Simulation summary

- Si$_3$CSn$_2$ (space group P3m1): PET-OMat-S (machine-learned potential) elastic stiffness constant C$_{44}$ 36.23 GPa, Hill-averaged Poisson ratio 0.267, polycrystalline longitudinal sound velocity 5.432 km/s, v$_t$ (polycrystal) 3.063 km/s, Debye temperature from elastic constants 366.1 K
- RhCo (space group P$\bar{6}$m2): PET-OMat-S (machine-learned potential) elastic stiffness constant C$_{44}$ 90.16 GPa
- SnSiC$_2$ (space group P3m1), P3m1 order with 38% unlike pairs: PET-OMAD-S+D3(BJ) (machine-learned potential) elastic stiffness constant C$_{44}$ 87.38 GPa, highest Γ-point phonon frequency of the simulation cell 869.4 cm⁻¹, energy relative to the P3m1 ordering with 25% unlike pairs -3.130 meV per atom
- Ga$_2$AlBN$_4$ (space group P3m1): PET-OMAD-S (machine-learned potential) elastic stiffness constant C$_{44}$ 97.15 GPa